Task: estimate the rev-vdW-DF2 result for BrCaHO in #186.
Answer: formation energy -2.08 eV per atom

Task: estimate the r2SCAN+rVV10 result for AcCl$_{4}$Cu in #174.
Answer: formation energy -2.14 eV per atom

Q: What does r2SCAN give for Al$_{4}$GdLuSc$_{2}$ in #123?
A: The formation energy is -0.44 eV per atom.

Task: estimate the r2SCAN result for TiRuP in P-62m.
Answer: formation energy -1.10 eV per atom

Q: What does r2SCANh give for rock-salt ZnO in Fm-3m?
A: The formation energy is -1.57 eV per atom.
In experiments on ZnO (hexagonal, P63mc), the formation enthalpy is -350.5 kJ/mol (298 K).

Task: estimate the LDA result for Li$_{3}$NbO$_{4}$ in #194.
Answer: formation energy -2.70 eV per atom

Q: What does r2SCAN give for Ga$_{4}$Ta in #229?
A: The formation energy is 0.03 eV per atom.

Task: estimate the r2SCAN+rVV10 result for CsGdPbS$_{4}$ in #4.
Answer: formation energy -1.25 eV per atom

Q: What does r2SCAN+rVV10 give for Cl$_{6}$K$_{2}$Pu in #12?
A: The formation energy is -2.25 eV per atom.

Task: estimate the r2SCAN result for RbFe2P4 in I4/mmm.
Answer: formation energy -0.27 eV per atom

Q: What does r2SCAN+rVV10 give for Ag2Ba2Se3 in R-3m?
A: The formation energy is -1.42 eV per atom.

Q: What does r2SCAN give for Ba$_{2}$Na$_{3}$Se$_{8}$V$_{2}$ in #81?
A: The formation energy is -1.33 eV per atom.

Q: What does r2SCAN give for Y2Ni2In in Cmmm?
A: The formation energy is -0.54 eV per atom.

Task: estimate the r2SCAN result for NaO$_{6}$TeV in #1 (no spin).
Answer: formation energy -1.78 eV per atom

Q: What does r2SCAN+U give for AlMnO$_{4}$V in #74?
A: The formation energy is -2.72 eV per atom.

Q: What does HSE06 give for CaO$_{4}$Rh$_{2}$ in #62?
A: The formation energy is -1.61 eV per atom.